Mg2Ti3O8 in P6_3mc, gap: HSE06, wavelength: 589, thickness: 500 by an independent-particle absorption spectrum (r2SCAN, shifted to HSE06's gap) → calculated absorption onset relative to the band gap 0.12 eV, 589 nm refractive index 2.16, Δn at 589 nm 0.256